First-principles data

When ordered GaSe₀.₅S₀.₅ [Pm] is calculated with MACE-MPA-0+D3(BJ) (machine-learned potential), the volume per atom is 23.3 Å³/atom.

When Rh3Si [I4/mcm] is calculated with PBEsol, the elastic tensor component C33 is 435.9 GPa, the elastic tensor component C44 is 91.17 GPa, the ν_VRH is 0.331, the isotropic aggregate V_P is 6.165 km s⁻¹, the speed of sound (shear waves, polycrystal) is 3.099 km s⁻¹ and the θ_D from elastic constants is 438.4 K.

We ran EAM (force field) on PtCo₃Fe [P2₁/m] and found that its bulk modulus is 178 GPa.

We ran r²SCAN+D3(BJ)-ATM on an In dopant on a Tl site in TlPdY [P31m] (1 out of 9) and found that its substitutional energy is -0.53 eV.